Computed values

GGA-PBEsol run on WMoP₂As₂ in Cm finished: mean atomic volume = 16 A^3/atom